Calculated properties

r2SCAN+rVV10 run on amorphous Si3N4 with 4.3 NH2 and 4.3 NH per nm², reaction [C7H5O2]* + MoO2Cl2 → Cl* + [C7H5O2]MoO2Cl at a full inhibitor layer of benzoic acid (bound by PhCOOH + NH2* → C7H5O2* + NH3; 4.3 per nm²), 1.16 nm² cell (remark: one patch of a glass that a learned potential made; the slab has a lower form) finished: reacting Mo-O distance at the transition state = 2.17 Å, reacting Cl-Si distance at the transition state = 2.16 Å, reacting Mo-Cl distance at the transition state = 2.66 Å, reacting O-Si distance at the transition state = 2.10 Å
r2SCAN+rVV10 run on clean Ru(0001), reaction MoO2Cl2 → MoOCl2* + O* at a full inhibitor layer of acetic acid (bound by AcOH → C2H3O2* + ½ H2; 7.6 per nm²), supercell area of 1.57 nm² (remark: the inhibitors move aside, over an unknown barrier) finished: reacting Mo-O distance at the transition state = 2.27 Å, reacting O-Ru distance at the transition state = 2.05 Å
r2SCAN+rVV10 run on amorphous Ta2O5 film surface with an areal OH density of 4.7/nm², reaction MoCl5 → MoCl4* + Cl* at a full inhibitor layer of (dimethylamino)trimethylsilane (bound by SiMe3(NMe2) + H* → SiC3H9* + C2H7N; 3.9 per nm²), less one molecule per cell,, supercell area of 1.27 nm² (remark: an unconfirmed saddle; one patch of a glass that a learned potential made; the slab has a lower form) finished: reacting Mo-O distance at the transition state = 2.04 Å, reacting Cl-Ta distance at the transition state = 2.90 Å, reacting Mo-Cl distance at the transition state = 2.41 Å, reacting O-Ta distance at the transition state = 2.27 Å
r2SCAN+rVV10 run on amorphous Al2O3 film surface with an areal OH density of 7.2/nm², reaction Mo(CO)6 → Mo(CO)5* + CO at a full inhibitor layer of butyl(dimethylamino)dimethylsilane (bound by SiMe2(nBu)(NMe2) + H* → SiC6H15* + C2H7N; 2.7 per nm²), less one molecule per cell,, supercell area of 1.11 nm² (remark: one patch of a glass that a learned potential made; the reference layer relaxed to a lower form; the slab has a lower form) finished: reacting Mo-O distance at the transition state = 2.53 Å, reacting Mo-C distance at the transition state = 2.60 Å